Calculations on NaCl-type sodium bromide (at 4 GPa) with PBE+D4 yield a hole effective mass mh* harmonically averaged over directions of 0.868 m_0.
With PBEsol, we obtain for CaCP2 in R-3m a hole effective mass mh* harmonically averaged over directions of 0.208 m_0, an elastic stiffness constant C11 of 36.09 GPa, an elastic stiffness constant C12 of 27.83 GPa, an elastic stiffness constant C13 of 29.49 GPa and an elastic stiffness constant C33 of 67.71 GPa.
Calculations on beta-silicon carbide (-1.2% biaxial strain in the (001) plane) with revTPSS (remark: doubtful) yield a hole effective mass mh* harmonically averaged over directions of 0.493 m_0. Measurements on unstrained SiC (3C, F-43m) find a hole mass of 0.45 m_e.
With PBEsol, we obtain for caesium hexafluorobromate in R3̄, #148 (remark: doubtful) a hole effective mass mh* harmonically averaged over directions of 3.732 m_0.
Calculations on zinc-blende AlAs in F-43m with TASK yield a hole effective mass mh* harmonically averaged over directions of 0.300 m_0.
Calculations on zinc(II) oxide (+2.25% biaxial strain in the (0001) plane) with LDA yield a hole effective mass mh* harmonically averaged over directions of 0.495 m_0, a strain-induced change in total energy of 7.616 meV atom⁻¹ and an average in-plane stress (σxx + σyy)/2 (tensile > 0) of 4.689 GPa. In experiments on unstrained ZnO (wurtzite, P63mc), the hole mass is 0.59 m_e (single value).
With GFN1-xTB (tight binding), we obtain for cubic BAs in F-43m (+3% uniaxial strain along [111]) a hole effective mass mh* harmonically averaged over directions of 0.213 m_0, a strain-induced change in total energy of 12.12 meV atom⁻¹ and a uniaxial stress (+ tensile, − compressive) of 9.681 GPa.
Calculations on RbN3 in P4/mmm (at 4 GPa) with r2SCAN (remark: doubtful) yield a hole effective mass mh* harmonically averaged over directions of 1.854 m_0.
Calculations on rock-salt strontium telluride in Fm3̄m, #225 with PBEsol yield a hole effective mass mh* harmonically averaged over directions of 0.328 m_0, a shear modulus (VRH average) of 21.92 GPa, an E_Hill of 54.61 GPa, an elastic stiffness constant C11 of 86.60 GPa and an elastic stiffness constant C12 of 10.35 GPa.
Calculations on T2-MgAl₂C₂ in P3̄m1, #164 (+1.6% biaxial strain in the (11-20) plane) with PBE+D3(BJ) (remark: doubtful) yield a hole effective mass mh* harmonically averaged over directions of 0.617 m_0.
With r2SCAN, we obtain for zinc-blende boron phosphide a hole effective mass mh* harmonically averaged over directions of 0.259 m_0.
With LDA, we obtain for B₂AsSb in R3m, #160 a hole effective mass mh* harmonically averaged over directions of 0.235 m_0.